{"compound": "shorted MIM capacitor with Mo(110) electrodes and a tetragonal (P42/nmc) ZrO2(100) dielectric", "system": "8 cation planes thick, clamped to the polar phase's lattice, pseudocubic indices, fourfold axis in the plane along the polar phase's long axis, bcc Mo strained to fit the film, abrupt single-domain model", "method": "r2SCAN+rVV10", "remark": "not checked against measurements", "out-of-plane zero-field polarization of the structure at the film center, relative to cubic fluorite [μC/cm2]": 0.1, "electric flux density at the center of the film [μC/cm2]": 0.1, "mid-film ε⊥ (vs. bulk clamped to the film's in-plane lattice) [%]": 0.1}